Compound; Space group; System; Theory; Remark; Result
PdCu2Al3; P4/mmm; -0.8% biaxial strain in the (001) plane; PBEsol; doubtful; elastic strain energy 0.877 meV per atom
TiTaSi; I4/mmm; -; PET-OMAD-S (machine-learned potential); -; lowest zone-center optical phonon frequency (negative if imaginary) 144.3 cm^-1